DFT results

r2SCAN gives Mo on W's site next to interstitial H in 2H-WS2 (P63/mmc) (2H polytype, at the measured lattice, charge +1, Cs symmetry) a ⟨d(H–W)⟩ over 3 W neighbors of the defect H of 1.850 Å and a total spin magnetic moment of 0 Bohr magnetons.